First-principles data

r²SCAN run on Fe2NiPt [P4/mmm, No. 123] finished: density = 12.06 g/cm^3, E_compound − E_competing phases = -13 meV/atom, cohesive energy (E_coh) = 5.15 eV atom⁻¹, density of states at the Fermi level = 0.63 per eV per atom
r²SCAN run on LaWB4 [Cmmm, No. 65] finished: formation energy per atom = -0.48 eV atom⁻¹
r²SCAN run on Sc3BN [P3m1] finished: density = 3.40 g/cm^3, E_compound − E_competing phases = 249 meV/atom, cohesive energy (E_coh) = 5.52 eV atom⁻¹, density of states at the Fermi level = 0.26 per eV per atom
TASK run on BaSr3SnSeS4 [P1, No. 1] finished: computed TASK lowest direct band gap minus fundamental band gap = 0.02 eV